Simulation summary

compound, symmetry, system, theory, result
Cs2K5O2Br3, I4/mmm, -, r2SCAN+rVV10, formation enthalpy -1.63 eV per atom
rhombohedral AuPd, R-3m, (0001) surface plane, r2SCAN meta-GGA, surface energy 1.30 J/m2
ZrCuSiAs, P4/nmm, -, r2SCAN meta-GGA, volume per atom 16.2 Å3/atom
RbBS2, R-3c, -, HSE06 hybrid DFT, calculated minimum direct band gap 3.86 eV
AlC3Ta4 MAX phase, -, (10-11) surface plane, r2SCAN meta-GGA, surface energy 2.47 J/m2
V2Rh5Si, Pbam, (100) surface, r2SCAN meta-GGA, workfunction 4.28 eV
Ti2CrRh, P4/mmm, -, "r2SCAN+DMFT at 600 K with a fixed double counting, paramagnetic", calculated paramagnetic-phase band gap from dynamical mean-field theory 0.0 eV; m*/m_DFT from DMFT 1.30; Sommerfeld coefficient γ per formula unit from DMFT 9.0 mJ/(mol K²); DMFT instantaneous local magnetic moment 1.982 μB; long-lived local magnetic moment (DMFT) 0.45 μB
Cs2SiH6, Fm-3m, -, r2SCAN meta-GGA, average H2 desorption energy for complete release 0.74 eV per molecule; total releasable H2 content by weight 2.02 %
orthorhombic CoZr3, Cmcm, -, r2SCAN meta-GGA, formation enthalpy -0.14 eV per atom
B2 ScAl, Pm-3m, -, DFT (PBEsol), magnetization M 0.00 μ_B/atom
rhombohedral Ba2O3Rb2, R-3m, -, r2SCAN meta-GGA, volume per atom 24.6 Å3/atom
tetragonal OsSb5Ti10, I422, (110) surface plane, r2SCAN meta-GGA, surface energy 1.43 J/m2